Simulation summary

Compound, Symmetry, Method, Remark, Undoped Seebeck coefficient with scattering by density of states (600 K) [μV/K], Undoped Seebeck coefficient with scattering by density of states (900 K) [μV/K]
Hf₂Se₃S, P3̄m1, r²SCAN with spin–orbit coupling, "The undoped crystal's own electrons and holes change the coefficient by 10 μV/K or more up to 10¹⁹ per cm³ at 900 K, and the second set's often at heavier doping and lower temperature too. Those values hang on the gap, and on giving electrons and holes the same relaxation time. r2SCAN usually makes a gap too narrow. HSE06 gives these bands a gap of 1.05 eV", 244, 179